{"formula": "K2RbAsF6", "sg": "Fm-3m", "xc": "MS-PBEl", "atomic volume [Å^3/atom]": 21.1}